Simulation summary

polar orthorhombic hafnium oxide in Pca21, complex of a Sc-for-Hf substitution and a C-for-O substitution (Sc_Hf–C_O), charge +3, at a 3-fold site of O, C1 symmetry, local vibrational mode: the highest of 3 by r²SCAN (remark: its lab check passed, but had no case like this) => Δω_harm (¹²C→¹³C at defect C) -32.1 1/cm, ¹⁶O → ¹⁸O isotope shift of the harmonic frequency for an O atom 1.31 Å from the defect C atom -18.9 1/cm
amorphous In-Ga oxide (In:Ga = 2:1), O atom (bonded to 4 In; 2.47 Å from the defect) at interstitial H (charge -1; as H on metal; nearest metals Ga at 1.7 Å, In at 1.9 Å, Ga at 3.0 Å, In at 3.2 Å and In at 3.4 Å) by LAK on r²SCAN geometries (remark: such values missed their lab check; a learned potential made the glass; the structure isn't a minimum in HSE06; usually not the lowest form at this charge) => C_Q(¹⁷O) -2.37 MHz
a-In–Ga–Zn–O with cation ratio In:Ga:Zn = 1:4:1, Ga atom (bonded to 4 O; 3.48 Å from the defect) at interstitial H (charge +1; as a hydroxyl; nearest metals Ga at 2.4 Å, Zn at 2.5 Å, Ga at 3.1 Å, Ga at 3.2 Å and Ga at 3.3 Å) by r²SCAN (remark: not checked against measurements; a learned potential made the glass; includes a lasting rearrangement of the glass; without the cell's charged background, about 0.2 eV higher per unit of positive charge; with the core hole its sign may differ) => initial-state Ga 1s core-level binding energy shift relative to the Ga average in the defect-free film 0.34 eV, initial-state contribution to the Ga 1s binding energy shift, referenced to the same atom with no defect present 0.13 eV
O-substituted 4H-SiC (P63mc, 2.78% of Si atoms replaced, dopant density 1.3×10²¹ cm⁻³), dopants neutral and periodically repeated, site with 4 C nearest neighbours (hexagonal), cell held at the undoped r2SCAN lattice, Wyckoff site symmetry m, SOC off by TASK on r²SCAN geometries (remark: not checked against measurements; another form is close in energy, and other methods may prefer it; one dopant per cell can't show mixed charge states) => number of free carriers per dopant atom in the host bands 0.00
α-cristobalite SiO2(101) with 4.9 single silanols per nm², band of the Si-O stretch of O bonded to Si and Sn (mixed with the Sn-O stretch of O bonded to Si and Sn; one mode per cell) at the reacting site after the step Sn-O-H* + HfCl4 → Sn-O-HfCl3* + HCl (earlier: SnCl4 binds at O-H and loses Cl as HCl, then H2O replaces the grafted group's Cl with OH, releasing HCl (three times)), 1.6 nm² cell by GGA-PBEsol (remark: such values missed their lab check in r2SCAN+rVV10; the product may have lower forms) => band position (harmonic approximation) 1004 1/cm
gas-phase dissociation Y(NEtMe)2(OH)⁺ (rearranged) → Y(NEtMe)(OH)⁺ (rearranged) + NEtMe by ωB97M-V//ωB97X-D3(BJ) (remark: not checked against measurements) => energy change on dissociation at 0 K 1.97 eV
a-In–Ga–Zn–O with cation ratio In:Ga:Zn = 2:1:3, O atom (neighbours Zn at 1.90 Å (which has 4 O), Zn at 1.92 Å (4 O), Zn at 1.99 Å (4 O), In at 2.19 Å (5 O)), quenched structure 7, no defects by LAK ΔSCF on r²SCAN geometries (remark: not checked against measurements; a learned potential made the glass) => O 1s BE shift vs. mean O BE of the defect-free film 0.20 eV
antipolar Hf0.5Zr0.5O2, orthorhombic, SG 61 (Pbca), in-plane cell vectors of the polar phase's (101) plane scaled by -3% biaxial strain, own orientation of lowest energy, one special quasi-random Hf16Zr16O64 cell by r²SCAN+rVV10 => average QTAIM atomic charge of Hf 2.72 e, average QTAIM atomic charge of Zr 2.68 e, average QTAIM atomic charge of O -1.35 e
gas-phase conversion of Si(OCH3)3(OH) to Si(OCH3)2(OH)2 via protonolysis by H2O with release of CH3OH by ωB97X-D3(BJ) => newly formed Si–O bond distance in product 1 1.64 Å, BO_Mayer(Si–O) of the new bond in product 1 1.26, Hirshfeld charge q(Si) in the first product 0.56 e, new H–O bond length in the second product 0.96 Å, Mayer bond order (MBO) of the newly formed H–O bond in the second product 0.98
wurtzite GaN in P63mc, Mn on Ga's site next to S on N's site, net spin 3 μB at charge +2 and 4 μB at charge +1 by r²SCAN + one-dimensional multiphonon theory with HSE06 coupling (remark: the pair isn't bound at some charges; such values missed their lab check badly, and real capture can be far faster) => direct MPE hole capture cross section at 300 K (initial charge +1) 8.8e-18 cm²
hydrogen interstitial (H_i) in a-In-Sn-Zn-O with In:Sn:Zn = 1:1:1 by DD-PBE0 (remark: a learned potential made the glass; not checked against measurements; in r2SCAN it would probably ionise first at some sites; a larger cell would probably lower r2SCAN's barrier at some sites) => site-to-site variation (standard deviation) of the lowest single-step migration energy, H moving among metals at charge -1 0.53 eV
SiHCl3 adsorbate on a clean bixbyite In2O3(111) slab, coverage 0.56 per nm², reacted: split into SiHCl2 (on O) and Cl (on In), 1 Si-Cl bond opened by RPBE-D3//r²SCAN+rVV10 (remark: not checked against measurements; other products may be lower) => reactive adsorption energy relative to the gas-phase molecule (negative = exothermic) -2.57 eV
clean Ru(0001), ordered monolayer of the thiol C6H5F9S (R-SH → RS* + ½ H2, R = 1H,1H,2H,2H-perfluorohexyl), coverage 2.65 molecules nm⁻², 1 per surface cell by BEEF-vdW on rev-vdW-DF2 geometries (remark: this kind of calculation missed its lab check; such changes were mostly too negative) => work function change upon coating -0.16 eV
a-GaZnO (Ga:Zn = 5:1), O atom (bonded to 3 Ga; 2.81 Å from the defect) at interstitial H (charge -1; as a hydroxyl; nearest metals Ga at 2.4 Å, Zn at 2.5 Å, Zn at 2.5 Å, Ga at 2.6 Å and Ga at 2.7 Å) by LAK on r²SCAN geometries (remark: such values missed their lab check; a learned potential made the glass; metals trap two of the electrons; includes a lasting rearrangement of the glass) => C_Q(¹⁷O) 5.48 MHz
aqueous silicon–hydrogen bond oxidation in the Si(GeH3)3–H cluster model of SiGe with H2SO5 as the oxidant, concerted oxidation pathway, 3 extra explicit waters, 1 mol L⁻¹ pre-associated etchant by ωB97M-V/SMD//B3LYP-D4 (remark: this method missed its lab check; probably too high, as this functional overestimates saddles with a long O-O bond) => electronic energy of the transition state relative to the separated reactants (Si-O forms, H-O forms, Si-H breaks, O-O breaks and 2 H transfers) 87.5 kJ/mol
a-In–Ga–Zn–O with cation ratio In:Ga:Zn = 3:2:1, Zn atom (bonded to 4 O; to 5 O without the defect; 2.24 Å from the defect) at an O vacancy (charge 0; the missing O was bonded to 2 In, 1 Ga and 1 Zn; nearest metals In at 1.7 Å, Ga at 1.8 Å, Zn at 2.2 Å, In at 2.4 Å and In at 3.4 Å) by r²SCAN (remark: not checked against measurements; a learned potential made the glass; with the core hole its sign may differ) => initial-state Zn 1s core-level binding energy shift relative to the Zn average in the defect-free film 0.42 eV, initial-state contribution to the Zn 1s binding energy shift, referenced to the same atom with no defect present 0.60 eV
h-boron nitride in P63/mmc, B vacancy (V_B), net magnetization 1 μB (q = 0), 2 μB (q = -1) by DD-r²SCAN (remark: may be a broken-symmetry spin state; such values missed their lab check) => reorganisation energy λ for q = 0, starting at the q = -1 equilibrium geometry 0.49 eV, S (q = 0, from the q = -1 geometry) 5.8, effective vibrational quantum ħΩ at charge 0 along the generalized coordinate Q between charge states 0 and -1 71 meV, reorganisation energy λ for q = -1, starting at the q = 0 equilibrium geometry 0.48 eV, S (q = -1, from the q = 0 geometry) 5.9, effective vibrational quantum ħΩ at charge -1 along the generalized coordinate Q between charge states 0 and -1 70 meV
ligand substitution reaction [Fe(H2O)6]³⁺ + C7H6N2 → [Fe(C7H6N2)(H2O)5]³⁺ + H2O in water, ligand, in any protonation state: benzimidazole by ωB97M-V/SMD//B3LYP-D4 with 12 explicit outer waters (remark: this method missed its lab check; the method's mean absolute error on like measurements is 2.5 log units) => lg K for complex formation at 25 °C 5.1, standard Gibbs free energy change for the reaction at 25 °C -29.1 kJ mol⁻¹
aqueous [TiCl3(H2O)3], octahedral, doublet by B3LYP-D4/C-PCM with no outer waters => minimum titanium-to-chlorine bond distance 2.321 Å, Ti–Cl bond length (max) 2.413 Å, min. Ti–water bond length 2.109 Å, longest Ti–OH2 bond length 2.188 Å
Ru on the Ti sublattice at the (113) twin in C54 TiSi2, areal solute density 1.4 atoms/nm², lattice parameters ordered a < b < c by r²SCAN + Landauer transport (remark: this method missed its lab check on pure metals' clean boundaries; may not be converged) => increase in resistance-area product over the clean boundary 0.26 fΩ m², area-specific resistance 1.93 fΩ m², R̄ 53.8 %, Landauer conductance per unit area 0.2780 ×10¹⁵ S/m²
gaseous Ru(acac)2(cod), name: bis(acetylacetonato)(1,5-cyclooctadiene)ruthenium by ωB97X-D3(BJ) => distance from the Ru centre to the nearest ligand O atom 2.063 Å, max. central atom-ligand distance d(Ru-O) 2.077 Å, Ru–C distance (center to ligand) 2.167 Å, smallest ∠(O–Ru–O) 79 degrees, θ_max(O–Ru–O) 165 degrees, smallest O-Ru-cod angle 98 degrees
substitutional Nb at a top-layer Si site of the Si-terminated PtSi(011) surface, b < a < c setting by rev-vdW-DF2 (remark: this method missed its lab check on pure metals; magnetic, but relaxed without spin) => substitutional energy of Nb at the Si site (μ_Nb and μ_Si from the pure solids) 2.14 eV, solute segregation energy (zero at the corresponding site 5.1 Å deep, negative where this site is more stable) 0.26 eV
w-aluminum nitride, complex of a Zr-for-Al substitution and a S-for-N substitution (Zr_Al–S_N), charge -1, spin 1/2, about C1 symmetry, nucleus: Zr with 4 N at 2.13 to 2.50 Å and 1 S at 2.42 Å, part of the defect and with the most spin by r²SCAN on HSE06 geometries (remark: not checked against measurements; the ground state is unsure) => ⁹¹Zr quadrupole coupling constant CQ 4.86 MHz
F-decorated V_N near the interface between SiO2 and the polar GaN surfaces, in the GaN, 3.9 Å away from interface 1 with SiO2, gallium face (0001) by HSE (remark: one site in one model) => net spin moment, q = +2 0.00 μB, F–Ga bond length, the shortest bond of the F atom, in charge state +2 2.150 Å, IAO charge on the fluorine atom (q = +2) -0.45 e
H/Si0.5Ge0.5(100)-(2×1) at a coverage of one H on each dimer atom, etch step (*Ge)(*Si)(*SiH)GeH + HF(g) → (*Ge)(*SiH)GeHF + *SiH (HF breaking the Ge-Si back bond), Ge bound before reaction to one H (1.54 Å), two Si (2.40 and 2.46 Å) and another Ge (2.44 Å), of which the 2.40 Å bond breaks, 1.22 nm² in-plane cell by HSE06-D3(BJ)//r²SCAN+rVV10 with a ωB97M-V cluster correction (remark: not checked against measurements; one random arrangement of the alloy) => energy of adsorption before reaction (negative = favourable) -0.19 eV, ΔE_rxn from isolated reactants to product 0.26 eV
N_O defect near the interface between amorphous Al2O3 and the amorphous InGaZn4O7 beneath it, 2.2 Å into the amorphous InGaZn4O7 from interface 1, at a site bonded to 4 Zn, Fermi level at the VBM of amorphous InGaZn4O7, against N2 molecules and O2 molecules by HISS (remark: one site in one model; includes a wider rearrangement of the stack; not converged with the cell's size; not checked against measurements) => ΔEf, charge state +3 -0.36 eV, ΔEf, charge state +2 1.12 eV
H–Ge(111) (one H on each surface Ge), ordered monolayer of the alkene C8H8 (Ge-H* + R-CH=CH2 → Ge-CH2CH2R*, R = phenyl), coverage 3.61 molecules nm⁻², 2 per surface cell by optB88-vdW on rev-vdW-DF2 geometries (remark: this kind of calculation missed its lab check; such changes were mostly too negative) => coating-induced work function change Δφ from the vacuum level shift under flat-band conditions -0.50 eV
a-In–Ga–Zn–O with cation ratio In:Ga:Zn = 1:3:6, O atom (bonded to 2 Ga and 1 Zn; 1.77 Å from the defect) at interstitial H (charge +1; as a hydroxyl; nearest metals Zn at 2.3 Å, Zn at 2.4 Å, Zn at 2.5 Å, Ga at 2.8 Å and Zn at 2.8 Å) by LAK on r²SCAN geometries (remark: such values missed their lab check; a learned potential made the glass) => C_Q(¹⁷O) -2.95 MHz
TiN(001)/a-Al2O3/TiN(001) stack, Ti atom (bonded to 1 O at 1.97 Å and 5 N at 2.05 to 2.21 Å; bonded to the added O; in the electrode's outer plane) at interstitial O (1.9 Å into the amorphous Al2O3 from the electrode's outer plane) in a stack by PBEsol ΔSCF on r²SCAN geometries (remark: atoms' shifts narrowly missed their lab check; one small model of the interface; the stack has a lower, rebuilt form; includes a wider rearrangement of the stack) => Ti 2p3/2 XPS peak position in binding energy (EF = 0, calibrated to one measured peak) 455.77 eV, shift in the titanium 2p binding energy from its average in the interior of the electrode in the structure without the defect 0.16 eV, Ti 2p binding energy shift due to initial-state effects, relative to the line averaged over the electrode interior before the defect is introduced 0.25 eV, final-state shift ΔE_final(Ti 2p) from the defect-free electrode-interior average -0.09 eV
amorphous-phase GeSe2, one CO molecule, most stable location in one simulation box, center-to-nearest-atom distance in undisturbed glass: 1.74 Å, shortest contact: C···Se 3.22 Å by r²SCAN on r²SCAN+rVV10 geometries (remark: not checked against measurements; a learned potential made the glass; counted from a lower form of the glass) => solution energy (relative to the free gas, negative if bound) -0.07 eV
gaseous W(CO)4(NCMe), name: (acetonitrile)tetracarbonyltungsten by ωB97M-V without VV10//ωB97X-D3(BJ) => net dipole moment 3.15 D
Si-H bond cleavage of cluster SiH2(GeH3)-H (SiGe model) by acid hydrolysis, H3O⁺(aq), 3 additional explicit water molecules, 1 M etchant, direct pathway without adduct formation by r²SCAN-D4/SMD//B3LYP-D4 (remark: this method missed its lab check; probably too high, as the hydronium must stay beside the bond) => G(reactant complex) − G(separated reactants) at 25 °C 32.8 kJ mol⁻¹, transition-state Gibbs energy with respect to the separated reactants at 25 °C (Si-O bond forming, Si-H bond breaking, 3 hydrogen transfers) 118.9 kJ mol⁻¹, ΔGPC relative to isolated reactants (T = 25 °C) -12.5 kJ mol⁻¹